{"compound": "Cd3Hg3S4Te2", "space_group": "P3m1", "system": "Te-site As (AsTe) (site 1 of 2), 1 in 6", "method": "r²SCAN", "substitution energy [eV]": 0.7}
{"compound": "Zn4SSe2Te", "space_group": "Amm2", "system": "Al substituting for Zn (next to 2 Se and 2 Te), 1 in 16", "method": "PBEsol", "substitution energy [eV]": 0.7}
{"compound": "Mg3Cd3Se2Te4", "space_group": "P3m1", "system": "Cd-site vanadium (site 1 of 3), 1 in 9", "method": "r²SCAN", "substitution energy [eV]": 0.6}
{"compound": "Co2FeAl", "space_group": "Fm-3m", "system": "Fe-site Li (LiFe), 1 in 8", "method": "PBEsol", "substitution energy [eV]": 0.7}
{"compound": "ordered TaW0.5Mo0.5C2", "space_group": "P3m1", "system": "Ta-site Hf (HfTa) (site 1 of 2), 1 in 8", "method": "vdW-DF3-opt2", "remark": "doubtful: it includes the strain energy of another functional's geometry", "substitution energy [eV]": 0.5}
{"compound": "YCu3O4", "space_group": "Pm-3n", "system": "O-site F (FO), 1 in 16", "method": "WC", "remark": "doubtful: it includes the strain energy of another functional's geometry", "substitution energy [eV]": -0.4}
{"compound": "Nb4MoCN4", "space_group": "P3m1", "system": "Nb-site Hf (HfNb) (site 2 of 4), 1 in 16", "method": "HSE06", "substitution energy [eV]": 0.2}
{"compound": "α-P3N5", "space_group": "C2/c", "system": "Se substituting for N (site 3 of 3), 1 in 30", "method": "HSE06", "remark": "doubtful: two programs disagree under PBEsol", "substitution energy [eV]": 4.9}